DFT results

orthorhombic perovskite calcium zirconium sulfide was studied in DFT (r2SCAN), where its hole mass (along b) equals 0.26 m_e, its hole mass (along c) equals 0.86 m_e and its hole mass (along a) equals 1.4 m_e.

Within r2SCAN+rVV10, tetragonal In2GePo in I-42d is found to have a nearest neighbours (In–Ge) of 2.61 Å and a nearest neighbours (In–Po) of 3.00 Å.